First-principles data

| crystal | space group | case | functional | remark | result |
|---|---|---|---|---|---|
| wurtzite-structure Al0.75Sc0.25N with 18.8% cation-site occupancy by hafnium and 6.25% charge-compensating metal-site vacancies | - | stress-free, one quasi-random Al24Sc12Hf9N48 cell | r2SCAN+rVV10 | - | cell volume normalized per cation site 23.46 Å³; ratio of the c to the a lattice parameter 1.348; average internal parameter u 0.4529 |
| reaction Rh(acac)* + O* → Rh* + CH3C(O)2CHC(CH3)O* on Rh(211) | - | acac: acetylacetonate | rev-vdW-DF2 | this method puts whole depositions too far uphill | reaction energy with each species adsorbed separately 0.84 eV |
| reaction VBr4(g) → VBr3(g) + Br(g) | - | - | CCSD(T)//ωB97X-D3(BJ) | not checked against measurements; some of this molecule's thresholds have a large triples correction | bond dissociation energy (BDE) at 0 K 2.65 eV |
| amorphous InGaZnO4 (cooled at 270 K/ps) | - | In atom (bonded to 4 O; 3.60 Å from the defect) at an O vacancy holding two H (charge 0; as two H on metals; the missing O was bonded to 2 Ga and 1 Zn; nearest metals Zn at 1.8 Å, Ga at 2.0 Å, Ga at 2.2 Å, In at 3.6 Å and Zn at 3.7 Å) | DFT-r2SCAN | such values missed their lab check, which had only other elements; a learned potential made the glass; includes a lasting rearrangement of the glass | indium-115 quadrupolar coupling C_Q 177 MHz; electric field gradient asymmetry parameter 0.34 |
| a-AlOF | - | reaction AlCl2* + F* + SiCl4(g) → AlCl3* + SiFCl3(g) at a top Al atom (originally bonded to 4 F and 2 O), in a rebuilt form of the surface, 1.39 nm² cell | ωB97M-V//r2SCAN+rVV10 | not checked against measurements; a state may be metastable; one site of one small amorphous model | reaction energy for uptake of the ligand 0.23 eV |
| sphalerite-structure AlN:(Zn,W) with 25 at.% Zn and 8.33 at.% W relative to all cations | - | stress-free, one quasi-random Al32Zn12W4N48 cell | DFT-r2SCAN | not checked against measurements | unit-cell parameter a 4.461 Å |
| non-crystalline Si3N4 with 4.3 surface NH2 and 4.3 surface NH per square nanometer | - | reaction N-H* + Hf(OtBu)4 → N-Hf(OtBu)3* + tBuOH (Hf(OtBu)4 = tetrakis(tert-butoxo)hafnium) at a full inhibitor layer of butanal (bound by butanal → C4H8O*; 0.9 per nm²), 1.16 nm² cell, gas at 10 Pa | transition-state theory on r2SCAN+rVV10 | not checked against measurements; an unconfirmed saddle; crowded by its periodic images; its edge-sharing tetrahedra may be unusually reactive; one patch of a glass that a learned potential made; the slab has a lower form; with estimated vibrations | Arrhenius activation energy of the surface reaction starting from the adsorbed state at 250 °C 0.54 eV; base-10 logarithm of the Arrhenius A factor for reaction from the adsorbed precursor state in s⁻¹ at 250 °C 9.9; common logarithm of the forward reaction rate coefficient (per second, from the adsorbed state) at 250 °C 4.7 |
| Si vacancy defect near the (001) Si/Si3N4 interface | - | 1.1 Å into the Si from interface 2, at a site bonded to 2 N + 2 Si | DFT-HSE06 | one site in one model; includes a wider rearrangement of the stack; this method missed its lab check | thermodynamic transition level ε(-1/-2) relative to the valence band maximum of amorphous Si3N4 2.29 eV; E_CBM(a-Si3N4) − ε(-1/-2) 2.15 eV |
| amorphous In-Ga-Zn oxide (In:Ga:Zn = 4:2:3) | - | In atom (bonded to 5 O; 3.22 Å from the defect) at interstitial H (charge -1; as H on metal; nearest metals In at 1.9 Å, In at 1.9 Å, Ga at 2.8 Å, Ga at 2.9 Å and In at 3.2 Å) | DFT-r2SCAN | such values missed their lab check, which had only other elements; a learned potential made the glass; usually not the lowest form at this charge | indium-115 quadrupolar coupling C_Q -232 MHz; electric field gradient asymmetry parameter 0.46 |
| adsorbed SiF on Si-terminated Mo5Si3(110) | - | - | rev-vdW-DF2 | this method missed its lab check | formation energy w.r.t. HF(g) + SiH4(g) + H2(g) -1.66 eV |
| SF6 adsorbed on a bare MgO(100) slab | - | coverage 0.71 per nm², intact | r2SCAN+rVV10 | - | slab deformation energy 0.00 eV; adsorbate strain energy (distortion/interaction analysis) 0.00 eV; adsorbate-slab interaction energy, excluding deformation energies -0.28 eV; dispersion component of the adsorption energy from the nonlocal correlation functional -0.19 eV |
| interstitial H in a stack of amorphous Al2O3 between Ru(0001) electrodes | - | 1.1 Å from the electrode's outer plane at interface 1, 10.5×10¹³ per cm² | DFT-HSE06 | one site in one model; run without spin; only its sign was checked against measurements | change in electron barrier height, ΔΦB,n (positive = higher EWF) 0.02 eV |
| wurtzite AlN | P63mc | As on Al's site, charge +1, spin 1/2, about Cs symmetry, nucleus: N with 3 Al at 1.88 to 1.91 Å and 1 As at 2.04 Å, with the most spin | r2SCAN on HSE06 geometries | this charge is never the stable one | CQ(¹⁴N) 2.23 MHz; spin-up minus spin-down electron count in the atom's Voronoi cell 0.258 electrons |
| clean Si(001)-2×1 | - | reaction AsH3(g) → AsH2* + H* (dissociative adsorption; AsH2 goes to the Ga atom and H to the Si atom) at the two atoms of one dimer (bare Si and bare Ga), 2.36 nm² cell | RPBE//r2SCAN+rVV10 | not checked against measurements | E_rxn (product vs. separated reactants) -1.22 eV |
| gas-phase bond cleavage in SeO2Br2⁻ yielding SeOBr2 + O⁻ | - | - | ωB97M-V//ωB97X-D3(BJ) | not checked against measurements | energy of dissociation at 0 K 4.52 eV |
| reaction MoH2(EtCp)2(g) + 4 chd(g) → Mo(s) + 4 C6H6(g) + 7 C2H4(g) | - | chd: 1,3-cyclohexadiene | CCSD(T) with measured sublimation enthalpies | - | ΔrH(298 K) 1.23 eV |
| gas-phase dissociative ionization e⁻ + ZnEt2(OMe2) → ZnEt(OMe2) + C2H5⁺ + 2 e⁻ | - | - | PBE0-D3(BJ)//ωB97X-D3(BJ) | not checked against measurements | thermochemical onset at 0 K 10.92 eV |
| bare Si0.5Ge0.5(100) slab with surface dimers buckled in a p(2 × 2) pattern | - | surface Si atom (bonded to Si and 2 Ge; 0.9 Å below the surface's top heavy atom; one of 2 alike) | r2SCAN ΔSCF on r2SCAN+rVV10 geometries | one random arrangement of the alloy; less sure, as electrons probably drifted into a level that the hole pulls down | binding energy Eb of the silicon 2p3/2 level with respect to the vacuum level on a scale anchored to one measured peak 104.31 eV; Si 2p3/2 binding energy shift relative to the substrate peak 0.10 eV; Si 2p3/2 XPS shift due to final-state effects, measured from the substrate's own peak -0.33 eV |
| reactant complex of the gas-phase reaction Al(CH3CH(CH3)O)(CH3)2 + Si(OH)3(Si(OH)3) → Al(Si(OH)3)(CH3)2 + Si(OH)3(OCH(CH3)2) | - | singlet; second reactant: a molecular model of an oxygen vacancy, which is an Si-Si bond; surface modeled: silica | ωB97X-D3(BJ) | - | r(Si–O) for the bond made in the reaction 3.04 Å; MBO of the Si–O bond that forms in the reaction 0.03 |
| bare Si0.75Ge0.25(001)-2×1 surface | - | reaction GeH4(g) → GeH3* + H* (dissociative adsorption) at the two atoms of one dimer (bare Si and bare Si), 2.41 nm² cell | r2SCAN+rVV10 | one random arrangement of the alloy | interatomic distance of the newly created Ge-Si bond in the reaction product 2.37 Å; interatomic distance of the newly created H-Si bond in the reaction product 1.49 Å |
| pair of neutral Ni atoms in vacuum | - | lowest electronic state found, head-on collision, by centre-of-mass energy | scalar-relativistic r2SCAN | not checked against measurements | r_min at 1 eV 1.600 Å; r_min at 3 eV 1.518 Å; r_min at 10 eV 1.361 Å; r_min at 30 eV 1.171 Å; r_min at 100 eV 0.944 Å; r_min at 300 eV 0.732 Å |
| aqueous-phase scission of the indium–oxygen bond in In(OH)2(H2O)-OIn(OH)2(H2O) (a molecular model for In2O3) by H2O2 (whose oxygen–oxygen bond stays intact) | - | 3 further explicit waters, etchant at 1 mol/L, a path on which the metal first binds the new group | ωB97M-V/SMD//B3LYP-D4 | this method missed its lab check; includes the metal's uptake of water; the metal may hold too few waters; forms with a further bridge, which can be much lower, were left out | reactant-complex free energy at 25 °C, referenced to the free reactants -32.1 kJ/mol; free energy of the In–O bond-forming transition state TS1 relative to the isolated reactants at 25 °C -17.7 kJ/mol; G(first intermediate) − G(separated reactants) at 25 °C (intermediate with the bond intact and a new non-water group on the metal) -30.5 kJ/mol; Gibbs free energy change from the isolated reactants to the second transition state (involving 2 H transfers) at 25 °C -20.1 kJ/mol; ΔG(IM2) relative to isolated reactants (bond unbroken, new metal-bound group other than H₂O, T = 25 °C) -39.2 kJ/mol; G(TS3, In-O breaking) − ΣG(isolated reactants) at 25 °C 4.4 kJ/mol |
| gadolinium-doped wurtzite Ga0.75Sc0.25N (4.17% of cation sites) | - | stress-free, one quasi-random Ga34Sc12Gd2N48 cell, uniform polarization reversal through the layered hexagonal structure | DFT (LDA) | the same calculation in r2SCAN+rVV10 missed its lab check; real films switch at far lower fields | forward intrinsic coercive field (maximum-slope estimate from the switching path) 22.3 MV/cm; Ec (intrinsic, max. path slope, backward) 22.2 MV/cm |
| Al | Fm-3m | unsupported 0.46-nm-thick nanosheet with (111) faces, made, 2 atomic layers | PBEsol on rescaled r2SCAN geometries | not checked against measurements | per-atom excess energy E_exc vs. bulk (0 K) 0.414 eV atom⁻¹; excess energy per unit nominal surface area at 0 K 0.95 J m-2 |
| dissociation of adsorbed AlH(CH3)2 into adsorbed AlH(CH3) and CH3 on Al-terminated θ-CuAl2(001) with 2.2 preadsorbed acetylacetonate ligands per nm² | - | 1.83 nm² cell, acac: acetylacetonate | r2SCAN+rVV10//rev-vdW-DF2 | the same calculation in rev-vdW-DF2 missed its lab check on clean surfaces' barriers; the layer has a lower arrangement that the search missed; the surface itself rearranges; counts from the reactant's rearranged layer | ETS relative to the gas-phase reactant -1.60 eV |
| the transition state for diffusion of H into the Al/Sc-terminated Al3Sc(111) surface | - | 1.1 H atoms/nm², between its most stable site up to 2.15 Å deep and that 2.15 to 4.3 Å deep | rev-vdW-DF2 | - | maximal displacement magnitude among host atoms 0.23 Å; host strain energy E_strain 0.24 eV |
| Ti + Mn system (two neutral atoms in free space) | - | lowest electronic state found, relative to the separate atoms | scalar-relativistic PBE0 | not checked against measurements | E_int at R = 1.8 Å -0.218 eV |
| a-WO3 with 4.1 OH/nm² (W native oxide model) | - | HfCl4 adsorbed on a full inhibitor layer of bis(dimethylamino)dimethylsilane (bound by SiMe2(NMe2)2 + 2 H* → SiC4H13N* + C2H7N; 2.0 per nm²), less one molecule per cell,, 1.46 nm² cell, gas at 10 Pa | transition-state theory on r2SCAN+rVV10 | not checked against measurements; one patch of a glass that a learned potential made; with estimated vibrations | log10 of the equilibrium fractional coverage of the molecular (non-dissociated) precursor state at 250 °C, ignoring its reactions 0.0 |
| Ca/Zr co-doped rocksalt AlN with 16.7% Ca and 16.7% Zr on the cation sites | - | stress-free, one quasi-random Al32Ca8Zr8N48 cell | DFT (LDA) | the same calculation in r2SCAN+rVV10 missed its lab check | energy relative to the wurtzite phase 130.1 meV per formula unit |
| gas-phase dissociative electron attachment e⁻ + AsMe2(NHMe) → AsMe2 + NHMe⁻ | - | - | B2GP-PLYP-D3(BJ)//ωB97X-D3(BJ) | not checked against measurements | thermochemical onset at 0 K 2.29 eV |
| gas-phase dissociative electron attachment e⁻ + BH2(NEtMe) → BH(NEtMe)⁻ + H | - | - | B2GP-PLYP-D3(BJ)//ωB97X-D3(BJ) | not checked against measurements | thermochemical onset at 0 K 4.65 eV |
| first intermediate in the aqueous cleavage of the Ge-Cl bond of Ge(OH)3-Cl by OH⁻ | - | 3 further explicit waters, etchant at 1 mol/L, associative path; at this point: adduct | ωB97M-V/SMD//B3LYP-D4 | - | Ge-Cl Wiberg bond order (bond to the leaving group) 0.56; q_IAO(central Ge) 1.56 e; leaving Cl atom charge (IAO) -0.55 e |